spinel V2AlO4 (space group Fd-3m, #227), [110]–[001] shear strain: +6.75% | DFT-LDA | average nearest-neighbour interatomic distance: 1.815 angstrom | d_min(V–first shell): 2.004 angstrom | longest V bond length in the first coordination shell: 2.026 angstrom
Na2Mg2CS (space group P4mm, #99), (001)-plane biaxial strain: +1.5%, cell clamped out of plane | DFT (PBEsol) | average nearest-neighbour interatomic distance: 2.461 angstrom | d_min(Na–first shell): 2.663 angstrom | longest Na bond length in the first coordination shell: 3.258 angstrom
Sr2Pb2ZrSnTi2O12 (space group I4mm, #107), (110)-plane biaxial strain: -3%, cell clamped out of plane | DFT (PBEsol) | average nearest-neighbour interatomic distance: 2.063 angstrom | d_min(Ti–first shell): 1.804 angstrom | longest Ti bond length in the first coordination shell: 2.000 angstrom
K2Sn2O3 (space group I213), +1.6% biaxial strain in the (111) plane, other dimensions held | DFT (PBEsol) | average nearest-neighbour interatomic distance: 2.295 angstrom | d_min(K–first shell): 2.852 angstrom | longest K bond length in the first coordination shell: 3.002 angstrom
Pb3SiS8 (space group R-3m), on the lattice of Sn3SiS8 | DFT-LDA | average nearest-neighbour interatomic distance: 2.442 angstrom | average Pb-site bond length (6 nearest neighbors): 2.631 angstrom
SnP (space group Fm-3m, #225), same cell size and shape as SnAs | DFT (PBEsol) | average nearest-neighbour interatomic distance: 2.855 angstrom | average P-site bond length (6 nearest neighbors): 2.855 angstrom
Sc4AlN5 (space group R-3m), +2.4% biaxial strain in the (0001) plane, other dimensions held | DFT (PBEsol) | average nearest-neighbour interatomic distance: 2.221 angstrom | d_min(Sc–first shell): 2.245 angstrom | longest Sc bond length in the first coordination shell: 2.251 angstrom
Sb2STe2, two-dimensional (2D) nanosheet, in-plane ε_xx = ε_yy = -2.4% | r2SCAN meta-GGA | average nearest-neighbour interatomic distance: 2.682 angstrom | distance between the outermost atomic planes: 7.719 angstrom | d_min(S–first shell): 2.449 angstrom | longest S bond length in the first coordination shell: 2.449 angstrom
Ba2SnTiO6 (space group P4mm, #99), [001]–[100] shear strain: +3% | r2SCAN meta-GGA | average nearest-neighbour interatomic distance: 2.137 angstrom | d_min(Ti–first shell): 1.826 angstrom | longest Ti bond length in the first coordination shell: 1.987 angstrom
Fe2AsSb (space group Amm2, #38), (001)-plane biaxial strain: +3%, cell clamped out of plane | DFT (PBEsol) | average nearest-neighbour interatomic distance: 2.455 angstrom | d_min(As–first shell): 2.379 angstrom | longest As bond length in the first coordination shell: 2.509 angstrom
SnGeBi4S8, sheet | DFT (PBEsol) | average nearest-neighbour interatomic distance: 2.720 angstrom | distance between the outermost atomic planes: 9.834 angstrom | unit cell dimension a: 3.972 angstrom | b: 6.902 angstrom | S-site bond distance averaged over the first neighbor shell: 2.823 angstrom
CuAu-ordered AlGaN2, (001)-plane biaxial strain: +2%, cell clamped out of plane | DFT (PBEsol) | average nearest-neighbour interatomic distance: 1.934 angstrom | d_min(Al–first shell): 1.921 angstrom | longest Al bond length in the first coordination shell: 1.921 angstrom